Calculated properties

* tetragonal PtBe12 in I4/mmm, (211) surface: r²SCAN surface energy 1.74 J/m2
* orthorhombic FeSi in Pnma: r²SCAN formation energy -0.18 eV/atom [experimental value: FeSi (P213): formation enthalpy = -80.6 kJ/mol (298 K)]
* triclinic Li10Mg9Ta4O24 in P1: r²SCAN formation energy -2.83 eV/atom
* Y2HfO5 in Pnma, O vacancy: r2SCAN, against HSE06's band edges defect's acceptor level, above the valence-band top 4.60 eV